| formula | space group | system | method | remark | result |
|---|---|---|---|---|---|
| ScIrO4(001) surface | P2_1/c | 10.6 Å thick film | HISS+SOC | doubtful | calculated Eg (direct) 1.169 eV |
| PtOF2 | Pca21 | sheet, 2 layers | r2SCAN+D3(BJ) | - | conduction band minimum below the vacuum level 8.3 eV |
| Ni5Sn | Cmmm | (100) surface, 5.5 Å film | HSE06 | - | magnetization M 0.6 μ_B/atom |
| Y3Ru3Zn8 | C2/m | - | PBEsol | - | a-axis length 13.14 angstrom; b-axis lattice constant 8.940 angstrom; lattice parameter c 4.226 angstrom |